Calculations on Sr2Zn2In (space group C2/c) with r2SCAN meta-GGA yield an elastic constant (C44) of 24.3 GPa, an elastic constant (C55) of 28.5 GPa, an elastic constant (C66) of 19.8 GPa, an elastic constant (C15) of -2.7 GPa, an elastic constant (C25) of 2.1 GPa and an elastic constant (C35) of -2.1 GPa.

With r2SCAN meta-GGA, we obtain for BaMg2V2O8 (space group R-3) an elastic constant (C15) of 5.4 GPa.

Calculations on BaFe(PO<sub>4</sub>)<sub>2</sub> (space group C2/m, #12) with r2SCAN+U yield an elastic constant (C11) of 83.5 GPa, an elastic constant (C12) of 42.8 GPa, an elastic constant (C13) of 24.7 GPa, an elastic constant (C22) of 182 GPa, an elastic constant (C23) of 53.0 GPa and an elastic constant (C33) of 119 GPa.

With r2SCAN+rVV10, we obtain for ZnGa2Te2Se2 (space group P1) an elastic constant (C24) of -8.0 GPa, an elastic constant (C25) of 0.9 GPa, an elastic constant (C26) of 0.5 GPa, an elastic constant (C34) of -7.3 GPa, an elastic constant (C35) of -0.6 GPa and an elastic constant (C36) of 0.0 GPa.